{"formula": "triclinic C18H12Fe2O7S", "sg": "P-1", "xc": "r2SCAN+rVV10", "volume [Å³/atom]": 10.7}